With vdW-DF-cx, we obtain for AlTaN2O (space group Cc) (remark: doubtful: it includes the strain energy of another functional's geometry) a ΔHf of -1.78 eV/atom. Calculations on Al4AsSb3 (space group P-43m) with DFT (PBEsol) yield a ΔHf of -0.18 eV/atom. With optB88-vdW, we obtain for Ga5N2As3 (space group C2) (remark: doubtful: it includes the strain energy of another functional's geometry) a ΔHf of -0.25 eV/atom. Calculations on CrAsBr (space group P3m1) with rev-vdW-DF2 yield a ΔHf of -0.22 eV/atom. With DFT (PBEsol), we obtain for lanthanum tantalate (space group P2/c) a ΔHf of -3.31 eV/atom. In experiments on AgBiS2 (phase not stated), the formation enthalpy is -118.6 kJ/mol, or -0.3073 eV/atom (298 K, EMF). Calculations on AgBiS2 (space group R-3m) with DFT (PBE) (remark: doubtful: it includes the strain energy of another functional's geometry) yield a ΔHf of -0.21 eV/atom. With SevenNet-0 (machine-learned potential), we obtain for CoCu (space group P63/mmc) a ΔHf of 0.14 eV/atom. With DFT (r2SCAN), we obtain for Tl2SnF6 (space group P-3m1) (remark: doubtful: it includes the strain energy of another functional's geometry) a ΔHf of -2.45 eV/atom.